First-principles data

Calculations on CH3NCHC(CH2)O adsorbed on Ni/Si-terminated NiSi(010) (axes b < a < c) with rev-vdW-DF2 yield a shortest bond from adsorbate C to surface Ni of 2.14 Å, a shortest bond from adsorbate C to surface Si of 1.96 Å, a shortest bond from adsorbate O to surface Si of 1.73 Å, a shortest bond from adsorbate N to surface Si of 1.77 Å, a longest C-C bond length within the adsorbate of 1.51 Å and a C-O bond length within the adsorbate of 1.40 Å.

With rev-vdW-DF2, we obtain for adsorbed CH$_{3}$N(CH)CH$_{2}$ on Ni(111) a shortest bond from adsorbate C to surface Ni of 1.88 Å, a shortest bond from adsorbate N to surface Ni of 2.02 Å and a longest C-N bond length within the adsorbate of 1.47 Å.

Calculations on adsorbed cyclo[C(CH$_{2}$CH$_{3}$)CH$_{2}$CH$_{2}$CHCH] on the Ni-terminated δ-Ni$_{2}$Si(100) surface (axes b < a < c) with rev-vdW-DF2 yield a shortest bond from adsorbate C to surface Ni of 2.00 Å and a longest C-C bond length within the adsorbate of 1.54 Å.

With rev-vdW-DF2, we obtain for CH$_{2}$CCHCCH$_{2}$ on the mixed aluminum/nickel-terminated NiAl (110) surface a shortest bond from adsorbate C to surface Ni of 2.04 Å, a shortest bond from adsorbate C to surface Al of 2.00 Å and a C-C bond length within the adsorbate of 1.44 Å.